According to LAK on r2SCAN geometries, a Zn atom (bonded to 4 O at 1.92 to 2.05 Å) in a-In-Zn-O (cation ratio In:Zn = 2:1) (quenched sample no. 1, free of defects) (remark: such values missed their lab check; a learned potential made the glass) has a ⁶⁷Zn quadrupolar coupling constant C_Q of -19.5 MHz.
At the LAK + Boltzmann transport level, fluorite PtAl2(110) with one adsorbed N atom per cell (148 Å² surface cell) (remark: the same calculation in r2SCAN missed its lab check on pure metals) shows a degree of diffuse electron scattering, 1 - p (0 when purely specular) of 0.657, an excess resistivity × film thickness per surface, thick-film limit, mean over current directions of 9.56 μΩ cm nm, a dρ/d(1/t) per surface in the thick-film limit, J ∥ [1$\bar{1}$0] of 9.10 μΩ cm nm, a dρ/d(1/t) per surface in the thick-film limit, J ∥ [001] of 10.02 μΩ cm nm, a per-defect diffuse scattering cross section of 44.6 Å² and a rise in ρd above the clean-surface value, normalised to one defect per nm² of 6.49 μΩ cm nm.
According to r2SCAN with half a core hole, an O atom (neighbours Ga at 1.84 Å (which has 4 O), Zn at 2.02 Å (4 O), In at 2.09 Å (6 O)) in amorphous InGaZnO4 of low density (4.75 g/cm³) (defect-free, quenched sample 3, 1 eV broadening, energy scale calibrated to ZnO's measured peak) (remark: not checked against measurements; a learned potential made the glass) has an O K-edge absorption cross section at the 1st of 3 peaks of 1.17 Mb, an oxygen K-edge photoabsorption cross section at peak 2 of 3 of 0.53 Mb and an O K-edge NEXAFS cross section at the 3rd of 3 maxima of 0.49 Mb.
At the PBE0-D3(BJ) level, the gas-phase reaction SiCl4(NMe3) → SiCl4 + NMe3 (remark: a ligand is only loosely held) shows a Si-N bond length to the leaving ligand in the reactant of 3.374 Å, a Σ(Wiberg-Mayer bond orders) to the leaving ligand of 0.02, an atoms-in-molecules (AIM) charge on the leaving ligand in the reactant of 0.01 e and an electronic bond dissociation energy without fragment relaxation of 26 kJ/mol.
According to optB88-vdW//rev-vdW-DF2, CH$_3$C(CH$_3$)O* dissociation to CH$_3$CCH$_3$* + O* at the (110) surface of tungsten (remark: the same calculation in rev-vdW-DF2 missed its lab check) has a forward barrier E$_a$,fwd, referenced to the adsorbed reactant of 0.18 eV and an E$_{TS}$ relative to the gas-phase reactant of -1.78 eV.
According to one-shot HSE06 on r2SCAN+rVV10 orbitals and geometries, a free-standing (111) film of 5 cation layers cut from cubic (fluorite, Fm-3m) CeO2 (with 5 H2O taken up on each face per 51 Å² cell) (remark: not checked against measurements; some molecules are loosely bound and turn easily; sensitive to the arrangement of H; one-shot gaps come out too wide in this compound; the k-mesh can miss a band edge) has an electron affinity (EA) based on the bulk conduction band edge, averaged over the top and bottom surfaces of 2.38 eV.
According to transition-state theory on rev-vdW-DF2//r2SCAN+rVV10, the reaction Hf(NMe2)4 → Hf(NMe2)3* + NMe2* (Hf(NMe2)4 = tetrakis(dimethylamido)hafnium) at a full inhibitor layer of butylamine (bound by BuNH2 → C4H10N* + ½ H2; 2.5 per nm²) on clean Ru(0001) surface (supercell area 1.57 nm², p$_{gas}$ = 10 Pa) (remark: not checked against measurements; from a constrained structure, not a true saddle; the inhibitors move aside, over an unknown barrier; with estimated vibrations) has a log10 k$_{fwd}$ (k$_{fwd}$ in s⁻¹, adsorbed reactant) at 250 °C of -17.1.
At the r2SCAN with HSE06 band edges level, interstitial K in 3C-SiC (F-43m) (in the growth that favours it most, with chemical potentials relative to the elements of 0 eV for K) (remark: a lower state may be missing; not checked against measurements) shows an E$_f$(q = +1, E$_F$ = E$_{VBM}$) of 12.06 eV, an E$_f$(q = 0, E$_F$ = E$_{VBM}$) of 14.15 eV, an E$_f$(q = -1, E$_F$ = E$_{VBM}$) of 17.10 eV and a midgap formation energy of 13.18 eV.
According to r2SCAN+rVV10, a lone Cu adatom on an Sb-doped Cu(100) surface (1/4 of top-layer sites substituted) (remark: this method missed its lab check on metal adatoms; the adatom is metastable, as it's lower once it enters or rearranges the surface; the added element's arrangement is assumed) has an adatom adsorption energy, E$_{ads}$ = E(slab+atom) − E(slab) − E(atom) of -2.904 eV.
According to HSE06-D3(BJ)//r2SCAN+rVV10, the reaction [C2H3O2]* + Hf(NMe2)4 → NMe2* + [C2H3O2]Hf(NMe2)3* (Hf(NMe2)4 = tetrakis(dimethylamido)hafnium) at a full inhibitor layer of acetic acid (bound by AcOH + OH* → C2H3O2* + H2O; 4.1 per nm²), less one molecule per cell, on model native oxide of Mo: a-MoO$_3$, 4.1 OH nm⁻² (in-plane cell area 1.46 nm²) (remark: not checked against measurements; from a constrained structure, not a true saddle; its electronic state is in doubt; one patch of a glass that a learned potential made; the reference layer relaxed to a lower form) has an activation energy from the adsorbed state of 0.50 eV.
According to r2SCAN-D4//ωB97X-D3(BJ), the dissociative attachment process e + MoBr$_2$(CO) → Br⁻ + MoBr(CO) in the gas phase (remark: not checked against measurements) has an E$_{th}$ (thermochemical, 0 K) of -0.27 eV.
According to harmonic transition-state theory on r2SCAN+rVV10//rev-vdW-DF2, HCl_ads → Cl_ads + H_ads on TiN(100), N/Ti-terminated (remark: the same calculation in rev-vdW-DF2 missed its lab check on barriers; no saddle, as the path falls straight to the products; a reactant or product has no intact minimum) has a base-10 logarithm of the per-site reverse rate constant in s⁻¹ at 300 °C and unit coverages of 0.6.
According to PBEsol, a Zr-site vacancy (V$_\text{Zr}$) in Al$_3$Zr (Pm$\bar{3}$m, #221) (remark: the same calculation in r2SCAN missed its lab check on diffusion in compounds) has an effective energy of formation of the defect at 300 °C, stoichiometric crystal of 0.77 eV.
According to r2SCAN+rVV10//rev-vdW-DF2, AlH3(N(CH3)3) adsorbed on Ir(111) precovered with 11.6 F per nm² (slab cell with a surface area of 1.03 nm²) (remark: the same calculation in rev-vdW-DF2 missed its lab check on clean surfaces; it may split as it lands) has a binding energy to the surface (negative if bound) of -7.57 eV.
According to r2SCAN+rVV10, NiSi(010) (Pnma, b < a and b < c) with 3.5 Cl atoms per nm² adsorbed on the clean surface (1.13 nm² slab cell) (remark: from a provisional projection; the starting surface has a lower form) has a bond-averaged Cl-Si ICOHP for added Cl atoms with Si coordination number 1 of -6.93 eV and a mean Cl-Si bond order (ICOBI) for added Cl bonded to 1 Si of 0.85.
According to ωB97M-V//ωB97X-D3(BJ), the gas-phase dissociative electron attachment e⁻ + NbEtCl4 → NbEtCl3⁻ + Cl (remark: not checked against measurements) has an E$_{th}$ (thermochemical, 0 K) of 0.95 eV.
According to r2SCAN+rVV10//rev-vdW-DF2, Hf/N-terminated HfN(100) with adsorbed HfF (remark: the same calculation in rev-vdW-DF2 missed its lab check; the program warned about an electronic state) has a formation energy w.r.t. Hf(s) + HF(g) + H$_2$(g) of -0.97 eV.
According to LDA + Kubo-Greenwood on PBEsol geometries, a random distribution of nickel vacancies in NiSi$_2$ (Fm$\bar{3}$m, #225) (concentration 36% on the nickel sublattice, 12.1 per 100 sites overall, frozen ions, orientationally averaged) (remark: not checked against measurements) has a residual (zero-temperature) resistivity of 70.5 uOhm cm and a ratio of residual resistivity ρ$_0$ to defect content of 5.8 μΩ cm per % of sites.
According to r2SCAN-D4//PBE0-D3(BJ), the gas-phase reaction SiMe3(NHEt) → SiMe3 + NHEt (remark: not checked against measurements) has a bond dissociation enthalpy (BDE) at 298 K of 390.7 kJ/mol.
According to r2SCAN with semicore states, an O atom (bonded to 3 In and 1 Zn at 1.97 to 2.20 Å) in amorphous In-Ga-Zn-O (In:Ga:Zn = 4:2:3) (quenched sample no. 1, free of defects) (remark: such values missed their lab check; a learned potential made the glass) has a NQCC C_Q for ¹⁷O of -1.66 MHz.
At the r2SCAN level, a freestanding 0.5 nm thick membrane with (111) surface orientation, made of TiSi$_2$ (Fddd, #70) (a < b < c setting, 8 atomic planes, Si-terminated top and bottom, as-cut spacing of 0.28 Å to the next Si plane, 300 K, I ∥ [1$\bar{1}$0]) (remark: not checked against measurements; partly reconstructed from the ideal cut) shows a Sharvin conductance per unit width of 2.14 G₀/nm, a conductance per unit cross-section in the ballistic limit of 0.334 ×10¹⁵ S/m², a ballistic conductance per area normalized to the bulk value of 0.537 and a bulk-normalized conductivity (CRTA, same τ as bulk) of 0.273.
According to PBE0-D3(BJ)//ωB97X-D3(BJ), gaseous W(CO)2(PH3)⁺ (doublet, cation of: dicarbonyl(phosphine)tungsten) (remark: a ground state's spin is unsure) has an electronic spin-state splitting E$_{quartet}$ − E$_{doublet}$ of 0.18 eV.
At the r2SCAN level, C on O's site next to interstitial H in α-Al2O3 (R-3c) (charge +3) shows a Bader charge of one O atom 1.7 Å from the defect center of -1.41 e, a Bader charge of one O atom 1.9 Å from the defect center of -1.40 e, a Bader charge of one Al atom 2.0 Å from the defect center of 2.50 e, a Bader charge of one Al atom 2.3 Å from the defect center of 2.48 e, a mean Bader charge on 2 O atoms at 2.4 Å from the defect centre of -1.66 e and a Bader charge of one Al atom 2.4 Å from the defect center of 2.49 e.
According to ωB97M-V//r2SCAN+rVV10, the ligand transfer F* + Al(CH3)3 → CH3* + AlF(CH3)2, which hands CH3 to a top Al atom (originally bonded to 5 F) on α-AlF3(01-12) at its fivefold site (1.92 nm² cell) (remark: r2SCAN+rVV10 missed its lab check on barriers; a lower path may exist; no saddle was found) has an activation barrier relative to the adsorbed state of 2.53 eV.